Within r2SCAN, Ag4 Cl1 F3 [Pmmn, #59] is found to have a mean Bader charge (Ag) of 0.71 e, a mean Bader charge (Cl) of -0.55 e and a mean Bader charge (F) of -0.77 e.
La1 Rh1 Zr1 [P4/nmm, #129] was studied in r2SCAN, where its electrons per atom (filled shells, La 5d) equals 2.3, its band centre from the Fermi level (filled shells, La 5d) equals -1.58 eV, its electrons per atom (filled shells, La 4f) equals 0.1, its band centre from the Fermi level (filled shells, La 4f) equals -1.78 eV, its electrons per atom (filled shells, Zr 4d) equals 2.9 and its band centre from the Fermi level (filled shells, Zr 4d) equals -2.13 eV.
NdCl3·6H2O [P2/c, #13] was studied in r2SCAN+rVV10 (remark: 4f levels left out), where its gap slope with pressure equals 120 meV/GPa, its calculated gap slope with log volume equals -3.05 eV, its calculated least direct gap slope with log volume equals -3.43 eV and its hydrostatic bulk modulus equals 25.4 GPa.
C2 Hf3 Sb1 [P6_3/mmc, #194] was studied in r2SCAN, where its nearest neighbours (Hf–C) equals 2.25 Å and its nearest neighbours (Hf–Sb) equals 3.00 Å.